First-principles data

| crystal | symmetry | system | method | result | expt. |
|---|---|---|---|---|---|
| Hf4Zr3C2N5 | I4mm | - | BEEF-vdW | density of states within about 0.4 eV of the Fermi energy 0.275 states/eV per atom | - |
| hexagonal In3Rh2Sc3 | P-62m, hexagonal | Zn atom occupying an In lattice site, 1/9 substitution | r2SCAN+SOC | density of states within about 0.4 eV of the Fermi energy 0.583 states/eV per atom | - |
| hexagonal AlCuMg14 | P-6m2, hexagonal | neutral Mg monovacancy (next to 2 Al and 10 Mg), periodic cell with 48 atoms | DFT-PBEsol | density of states within about 0.4 eV of the Fermi energy 0.371 states/eV per atom | - |
| Nb3Cu2 | I4/mmm | V substituting for Nb (next to 2 Cu and 12 Nb), 1 in 15 | AM05 | density of states within about 0.4 eV of the Fermi energy 0.641 states/eV per atom | - |
| Ta2TiW3Mo10 | Pmmm | - | HISS | density of states within about 0.4 eV of the Fermi energy 0.372 states/eV per atom | - |
| A15 RhNb3 | - | Sb atom occupying a Nb lattice site, 1/24 substitution | HSE03 | density of states within about 0.4 eV of the Fermi energy 0.638 states/eV per atom | - |
| orthorhombic CoLa2O4 | Cmce, orthorhombic | - | DFT-HSE06 | density of states within about 0.4 eV of the Fermi energy 0.001 states/eV per atom; largest on-site spin moment 2.617 μ_B | ordered moment 2.9 μB (for Co) |
| trigonal TlNaSbCl6 | P312, trigonal | neutral Tl interstitial, periodic cell with 27 atoms | DFT (LDA) | density of states within about 0.4 eV of the Fermi energy 0.017 states/eV per atom | - |
| cubic PdSrP | P213, cubic | - | DFT-r2SCAN | density of states within about 0.4 eV of the Fermi energy 0.371 states/eV per atom | - |
| MoNb2S6 | - | isolated sheet | GFN1-xTB (tight binding) | density of states within about 0.4 eV of the Fermi energy 0.853 states/eV per atom | - |
| tetragonal Al5PdRh4 | P4/mmm, tetragonal | neutral antisite Pd on the Rh sublattice (site 2 of 2), periodic cell with 40 atoms | DFT-r2SCAN | density of states within about 0.4 eV of the Fermi energy 0.316 states/eV per atom | - |
| monoclinic NiZr4S8 | C2/m, monoclinic | - | BLYP | density of states within about 0.4 eV of the Fermi energy 0.359 states/eV per atom | - |
| tetragonal Al3Ni2Pt | P4/mmm, tetragonal | Pb atom occupying an Al lattice site (14-fold site), 1/12 substitution | DFT-HSE06 | density of states within about 0.4 eV of the Fermi energy 0.277 states/eV per atom | - |
| orthorhombic As | Imma, orthorhombic | - | HSE06+D3(BJ) | density of states within about 0.4 eV of the Fermi energy 0.069 states/eV per atom | - |
| tetragonal AlGaZn2Ca | I-4m2, tetragonal | - | HISS | density of states within about 0.4 eV of the Fermi energy 0.285 states/eV per atom | - |
| Ta2Pd | Fmmm | Nb substituting for Ta, 1 in 18 | r2SCAN-L | density of states within about 0.4 eV of the Fermi energy 0.783 states/eV per atom | - |